Simulation summary

Formula, Symmetry, Case, Method, Remark, Result
Br4 I2 K2 Li1 Sc1, "I4/m, #87", -0.75% biaxial strain in the (110) plane, DFT-PBEsol, -, volume 30.6 Å³ per atom
Ge1 Mo1 Si1, "Cmmm, #65", -, rev-vdW-DF2, -, density of states within about 0.2 eV of the Fermi level 0.166 states/eV per atom
In1 O3 Sc1, "P6₃/mmc, #194", -, DFT-HSE06, -, calculated band gap 3.94 eV
C1 N2 Nb1 Ta5, "P3m1, #156", -, DFT-r2SCAN, -, lattice constant a 3.102 Å; lattice constant c 14.64 Å; density 14.12 g/cm³; mean distance to the nearest neighbour 2.176 Å
Hf1 Se1 Te1, "C2/m, #12", -, N12, -, density of states within about 0.2 eV of the Fermi level 0.132 states/eV per atom
Cs2AlBr5, P4/mmm, -, PBEsol+D3(BJ), doubtful, hole mass (harmonic mean over directions) 0.945 m_e
Ag1 Sb1 Sn2, "P4/mmm, #123", -, PET-MAD-S 1.6 (machine-learned potential), doubtful: it relaxed to a cell whose proportions differ from the given one's by over 8%, elastic constant C11 89.75 GPa; elastic constant C12 35.43 GPa; elastic constant C13 44.75 GPa; elastic constant C33 53.08 GPa; elastic constant C44 -226.5 GPa
CsRbSn2F6, Amm2, -, DFT-HSE06, doubtful, mean electron effective mass 5.69 electron masses
Al2 Ga2 In1 Sb5, "I4̄m2, #119", -, DFT-HSE06, -, volume 30.3 Å³ per atom
infinite-layer CaCuO₂, -, -1.5% uniaxial strain along [110], DFT-r2SCAN, -, lowest optical phonon at the zone centre (negative if imaginary) 139.2 cm⁻¹
Al4 Ga1 N2 P3, "I4̄m2, #119", -1.6% biaxial strain in the (001) plane, DFT-PBEsol, -, volume 15.5 Å³ per atom
F6 Li1 Mo1 Na2, "Fm3̄m, #225", -, DFT-PBEsol, -, calculated band gap 1.26 eV
Ca1 Ge2 O7 Zr1, "C2, #5", -, MACE-MPA-0 (machine-learned potential), -, volume 13.9 Å³ per atom
Al3 Pd2 Sn1, "Pn3̄m, #224", -, DFT-r2SCAN, -, volume 18.4 Å³ per atom
Cs2CdGeCl6, Fm-3m, -, vdW-DF3-opt2, -, volume 28.9 Å³ per atom
Ag4 Co1 Ni1, "P4/mmm, #123", on the lattice of CoNiCu4, DFT-r2SCAN, without LO-TO splitting, highest zone-center phonon frequency 383 cm⁻¹